Q: What does r2SCAN + one-dimensional multiphonon theory with HSE06 coupling give for C on O's site in β-Ga2O3 in C2/m (on the O site with 4 Ga neighbours at a mean 2.01 Å, net spin 1 μB at charge -1 and 0 μB at charge -2, in a metastable form at charge -1) (remark: other routes probably dominate; such values missed their lab check badly, and real capture can be far faster)?
A: The direct multiphonon-emission cross section for conduction-band electron capture at 300 K, q = -1 is 1e-21 cm².

Q: What does DD-r2SCAN + one-dimensional multiphonon theory with HSE06 coupling give for a Rh atom occupying a Hf lattice site in monoclinic hafnia (M$_{tot}$ = 1 μ_B at q = -4, M$_{tot}$ = 0 μ_B at q = -5) (remark: one charge is never the lowest (negative U); the repulsion is overstated; such values missed their lab check badly, and real capture can be far faster)?
A: The direct multiphonon-emission cross section for conduction-band electron capture at 300 K, q = -4 is 7.6e-23 cm².

Q: What does HSE06 + one-dimensional multiphonon theory give for a Hg atom occupying a Ga lattice site in wurtzite gallium nitride in P6$_3$mc (M$_{tot}$ = 1 μ_B at q = 0, M$_{tot}$ = 0 μ_B at q = -1) (remark: from an extrapolated curve; near or past the s-wave limit, so it only shows fast capture; such values missed their lab check badly, and real capture can be far faster)?
A: The direct MPE hole capture cross section at 300 K (initial charge -1) is 8.9e-14 cm², the direct MPE hole capture cross section at 150 K (initial charge -1) is 1.3e-13 cm², the direct MPE hole capture cross section at 450 K (initial charge -1) is 8.3e-14 cm², the nonradiative hole capture coefficient at 300 K, direct multiphonon emission, for a centre initially in charge state -1 is 8.9e-07 cm³/s and the activation energy of the hole capture cross section near 300 K for charge state -1 is -0.01 eV.

Task: estimate the HSE06 + one-dimensional multiphonon theory result for a vacancy of O in InGaZnO4 in P2/m (with its cations ordered, on the O site with 3 In + 1 Zn neighbours at a mean 2.12 Å, net spin 1 μB at charge +1 and 0 μB at charge 0, in a metastable form at charge 0) (remark: one charge is never the lowest (negative U); one vibration describes it poorly; depends on where the coupling is taken; such values missed their lab check badly, and real capture can be far faster).
Answer: direct MPE hole capture cross section at 300 K (initial charge 0) 6.1e-23 cm², direct MPE hole capture cross section at 150 K (initial charge 0) 5.1e-24 cm², direct MPE hole capture cross section at 450 K (initial charge 0) 4.6e-22 cm², nonradiative hole capture coefficient at 300 K, direct multiphonon emission, for a centre initially in charge state 0 5e-16 cm³/s and activation energy of the hole capture cross section near 300 K for charge state 0 0.12 eV

Q: What does HSE06 + one-dimensional multiphonon theory give for N on Si's site in β-Si3N4 in P63/m (net spin 0 μB at charge -1 and 1 μB at charge -2) (remark: depends on where the coupling is taken; such values missed their lab check badly, and real capture can be far faster)?
A: The direct multiphonon-emission cross section for conduction-band electron capture at 300 K, q = -1 is 5.3e-23 cm², the direct multiphonon-emission cross section for conduction-band electron capture at 150 K, q = -1 is 5.7e-24 cm², the direct multiphonon-emission cross section for conduction-band electron capture at 450 K, q = -1 is 2.6e-22 cm², the nonradiative electron capture coefficient at 300 K, direct multiphonon emission, for a center initially in charge state -1 is 7.4e-16 cm³/s and the local Arrhenius activation energy of the electron-capture cross-section σ$_n$ at about 300 K, trap charge -1 before capture is 0.09 eV.

Task: estimate the DD-r2SCAN + one-dimensional multiphonon theory with HSE06 coupling result for the In vacancy in CuAu-type InGaAs$_2$ (M$_{tot}$ = 2 μ_B at q = -1, M$_{tot}$ = 1 μ_B at q = -2) (remark: from an extrapolated curve; other routes probably dominate; such values missed their lab check badly, and real capture can be far faster).
Answer: direct MPE hole capture cross section at 300 K (initial charge -2) 1.6e-17 cm²

Task: estimate the r2SCAN + one-dimensional multiphonon theory with HSE06 coupling result for a Ti interstitial defect in 4H-silicon carbide (M$_{tot}$ = 3 μ_B at q = +1, M$_{tot}$ = 2 μ_B at q = 0) (remark: the spin is unsure; from an extrapolated curve; such values missed their lab check badly, and real capture can be far faster).
Answer: direct multiphonon-emission cross section for conduction-band electron capture at 300 K, q = +1 1.2e-14 cm²

Task: estimate the r2SCAN + one-dimensional multiphonon theory with HSE06 coupling result for an Ag atom occupying a Ti lattice site in rutile (titanium dioxide) (M$_{tot}$ = 0 μ_B at q = +1, M$_{tot}$ = 1 μ_B at q = 0) (remark: the same atoms are lower as another defect; depends on the cell's size; the host also self-traps holes; other routes probably dominate; such values missed their lab check badly, and real capture can be far faster).
Answer: direct MPE hole capture cross section at 300 K (initial charge 0) 2.7e-19 cm²